At the DFT-LDA level, a Pt-on-Ag substitution in Ti2Ag in I4/mmm, No. 139 (1 out of 9) (remark: doubtful: it includes the strain energy of another functional's geometry) shows a ΔE_sub of -1.7 eV.
At the GGA-PBEsol level, O substituting for N in HfNbCN in P3m1 (1 in 9) shows a ΔE_sub of -1.5 eV.
At the LAK level, a Sb-on-Ge substitution in W2GeSi3 in P2/m, No. 10 (1 out of 4) (remark: doubtful: it includes the strain energy of another functional's geometry) shows a ΔE_sub of 2.0 eV.
According to DFT-LDA, P substituting for Sn in antiperovskite Sr3SnO in Pm-3m (1 in 7) (remark: doubtful: it includes the strain energy of another functional's geometry) has a ΔE_sub of 0.4 eV.